| Crystal | Symmetry | System | Method | Lowest optical phonon at the zone centre (negative if imaginary) [cm⁻¹] |
|---|---|---|---|---|
| MoTiSiGe3 | C2 | -2.25% (010) biaxial strain, out-of-plane dimension fixed | PBEsol | 130.7 |
| Si5C | P3m1 | pressurized to 2 GPa | r2SCAN | 106.7 |